DFT results

formula & theory & remark & result \\
\hline
B1 MgO (100) on top of hexagonal CdSe (10-10) & r²SCAN+rVV10 with HSE06 band edges & - & band offset VBM(film) − VBM(substrate) -1.28 eV; band offset CBM(film) − CBM(substrate) 3.95 eV \\
trigonal MgI₂ (0001) on top of orthorhombic SrV₂O₆ (100) & r²SCAN+rVV10 with HSE06 band edges & - & band offset VBM(film) − VBM(substrate) 3.28 eV; band offset CBM(film) − CBM(substrate) 3.22 eV \\
InAlSb (6.25% In)/AlGaSb (37.5% Al), strained to In₀.₀₆₂₅Al₀.₉₃₇₅Sb (001) & HSE06 + SOC & - & band offset CBM(second layer) − CBM(first layer) -0.300 eV; band offset VBM(first layer) − VBM(second layer) -0.295 eV; theoretical energy gap of the first layer 1.52 eV; theoretical energy gap of the second layer 0.922 eV \\
hexagonal Ru (10-10) on a cubic ZnTe (110) substrate & r²SCAN+rVV10 & - & shortest interatomic distance across the interface 2.50 angstrom; potential step due to the interface dipole 0.742 eV \\
BiOCl on WS2 & r²SCAN+rVV10 & - & interlayer binding energy per unit area 14.2 meV/Å^2; interlayer distance d 3.33 angstrom; interface dipole barrier -0.0430 eV \\
C2 Ni5Ge3(100) on Pm-3m TmMg(110) & r²SCAN+rVV10 & - & work of separation 3.61 J/m^2; shortest interatomic distance across the interface 2.48 angstrom; work function of the film minus that of the substrate 1.00 eV \\
trigonal Se (10-10) on top of rhombohedral InSe (0001) & r²SCAN+rVV10 with HSE06 band edges & - & band offset VBM(film) − VBM(substrate) 0.384 eV; band offset CBM(film) − CBM(substrate) 0.835 eV \\
InP (001)/IrSi interface & r²SCAN with HSE06 band edges & this method failed a lab check: a barrier's change between two contacts on one III–V crystal; this method failed a lab check: a barrier's change between two nitrides or other such compounds on Si or Ge & φBn 0.298 eV; φBp 1.04 eV \\
Im-3m Nb(100) on Pc Ag2ZnSiS4(010) & r²SCAN+rVV10 with HSE06 band edges & this method failed a lab check: a barrier's change between two metals on one substrate & φBn 1.21 eV; φBp 1.77 eV \\
HgI₂/PbBi₂Te₄ bilayer & HSE06 with r²SCAN's spin-orbit shift & - & theoretical energy gap of the top layer 2.56 eV \\
Mn5Si3-type Ti₅Si₃ (10-10) on a cubic TiPtSn (110) substrate & r²SCAN+rVV10 & - & shortest interatomic distance across the interface 2.60 angstrom; potential step due to the interface dipole -0.758 eV \\
cubic CdTe (110) on a zinc-blende AgI (110) substrate & r²SCAN+rVV10 & - & work of separation 0.555 J/m^2; shortest interatomic distance across the interface 2.71 angstrom; potential step due to the interface dipole -0.419 eV \\